Simulation summary

the exchange reaction HfI4(g) + SiH(CH3)3(g) → HfHI3(g) + SiI(CH3)3(g) was studied in ωB97X-D3(BJ), where its Hf–I bond distance (reacting bond, first reactant) equals 2.64 Å, its Hf–I Mayer bond order in the first reactant (reacting bond) equals 1.26, its Hf partial charge in the first reactant (Hirshfeld scheme) equals 0.39 e, its internuclear distance of the reacting Si–H bond in the second reactant equals 1.49 Å, its Mayer bond index for the Si-H bond that reacts in the second reactant equals 0.94 and its Hirshfeld charge on Si in the second reactant equals 0.36 e.